Computed values

fcc La (Fm-3m) | DFT-PBEsol | density 6.769 g/cc | mean nearest-neighbor separation 3.639 Å | cell parameter a 5.146 Å | average La-site bond length (12 nearest neighbors) 3.639 Å [experiment: density 6.15 g/cm³ (fcc, 293 K), a = 5.3 Å (fcc)]